Calculated properties

At the r2SCAN meta-GGA level, a substitutional vanadium impurity at the chromium site in Cr3C2 (R-3c) (1 in 24) shows a lattice parameter along the a axis of 4.875 angstrom, a lattice parameter c of 13.60 angstrom, a mean distance between the dopant and its 4 nearest neighbours of 2.024 angstrom and a ΔV_atom/V_atom of 0.405 %.

According to r2SCAN meta-GGA, Sc4CdGa11 (P4/mmm) (middle pair) has a lattice parameter along the a axis of 8.215 angstrom, a lattice parameter c of 8.169 angstrom and a shortest Cd–Cd distance of 4.084 angstrom.

At the r2SCAN meta-GGA level, a substitutional arsenic impurity at the phosphorus site in BaHfP2O8 (C2/m) (1 in 6) shows a lattice parameter along the a axis of 8.599 angstrom, a cell parameter along the b axis of 5.358 angstrom, a lattice parameter c of 7.890 angstrom, a mean distance between the dopant and its 4 nearest neighbours of 1.681 angstrom and a ΔV_atom/V_atom of 1.509 %.

At the DFT (PBEsol) level, a substitutional bismuth impurity at the tin site in SnGaF5 (C2/c) (25% Bi) (remark: doubtful: the cells may differ in a second way, such as a distortion that only some of them made, so their differences needn't come from the stated change) shows a lattice parameter along the a axis of 8.593 angstrom, a cell parameter along the b axis of 6.957 angstrom, a lattice parameter c of 7.404 angstrom, a mean distance between the dopant and its 4 nearest neighbours of 2.294 angstrom and a ΔV_atom/V_atom of -2.025 %.